compound, system, theory, remark, free-energy increase ΔG at 25 °C between the two states identified by ωB97M-V as setting the barrier [kJ/mol]
aqueous cleavage of the Si-O bond of SiH(SiH3)2-OH (a cluster model of silicon) by OH⁻, "plus 3 explicit H2O, etchant conc. 1 M, proceeding associatively", B3LYP-D4/C-PCM, this method missed its lab check, 59.7
aqueous cleavage of the Si-O bond of Si(CH=CH2)(CH3)2-OSiH3 (a cluster model of a silylated oxide or low-k film) by F⁻, "plus 3 explicit H2O, etchant conc. 1 M, proceeding associatively", B3LYP-D4/C-PCM, this method missed its lab check, 96.4